1. MoPd8 (I4/mmm): PBEsol lowest zone-center optical phonon frequency (negative if imaginary) 119.0 cm-1
2. CoPd3Ni3 (R3m): MACE-MPA-0 (machine-learned potential) lowest zone-center optical phonon frequency (negative if imaginary) 51.82 cm-1
3. Na2BaSiSe4 (I-42m): PBEsol lowest zone-center optical phonon frequency (negative if imaginary) 56.33 cm-1
4. SnSi$_{8}$C (No. 160): PET-MAD-S 1.6 (machine-learned potential) lowest zone-center optical phonon frequency (negative if imaginary) 55.64 cm-1
5. HfNbAg (No. 129): PET-OMat-S (machine-learned potential) lowest zone-center optical phonon frequency (negative if imaginary) 64.22 cm-1
6. TaCo8 (I4/mmm): EAM (force field) lowest zone-center optical phonon frequency (negative if imaginary) 130.3 cm-1
7. Co4PtNi (P6/mmm): PBEsol lowest zone-center optical phonon frequency (negative if imaginary) 54.32 cm-1
8. LaAu$_{2}$ZnGa (No. 119): PET-OMat-S (machine-learned potential) (remark: doubtful: it relaxed to a cell whose proportions differ from the given one's by over 8%) lowest zone-center optical phonon frequency (negative if imaginary) 45.65 cm-1
9. Ca$_{2}$Mg$_{3}$La (No. 123): PBEsol lowest zone-center optical phonon frequency (negative if imaginary) 78.06 cm-1
10. SnHgSe$_{2}$ (No. 160): SevenNet-0+D3(BJ) (machine-learned potential) lowest zone-center optical phonon frequency (negative if imaginary) -35.83 cm-1
11. Br6 Fr2 K1 Y1 (Fm-3m): PBEsol lowest zone-center optical phonon frequency (negative if imaginary) -26.77 cm-1, average high-frequency dielectric constant 3.030, zero-frequency electronic refractive index (directional average) 1.741, birefringence (n$_{e}$ − n$_{o}$) 0.000
12. Ni$_{2}$Cu$_{3}$Al$_{3}$ (No. 189): EAM (force field) lowest zone-center optical phonon frequency (negative if imaginary) 56.11 cm-1
13. MgSc$_{2}$Pd$_{3}$ (No. 123): MACE-MPA-0 (machine-learned potential) lowest zone-center optical phonon frequency (negative if imaginary) 77.20 cm-1
14. YAgSSe (No. 4): PET-MAD-S 1.6 (machine-learned potential) lowest zone-center optical phonon frequency (negative if imaginary) 33.66 cm-1
15. Mg$_{2}$Sc$_{2}$Co (No. 139): PBEsol lowest zone-center optical phonon frequency (negative if imaginary) 114.7 cm-1
16. Cd$_{2}$ZnSeTe$_{2}$ (No. 119): Stillinger-Weber (force field) lowest zone-center optical phonon frequency (negative if imaginary) 64.08 cm-1